Formula, Case, Method, Remark, Bader effective charge of the As being attacked [e], QTAIM charge of the leaving As atom [e], q_Bader(attacking H of the molecule) [e], Partial charge (Bader) on the transferred H [e]
As2Se3 in non-crystalline form, "reaction As-As + H2 → As-H + H-As of one molecule with one As-As bond, at one 2.54 Å bond picked as typical, with the attacked As bonded to 2 Se and 1 As, and the leaving As to 2 Se and 1 As at angles of 86° and 96° to the bond, with the molecule beside it, before it reacts", r2SCAN+rVV10, a learned potential made the glass, 0.35, 0.37, -0.04, 0.01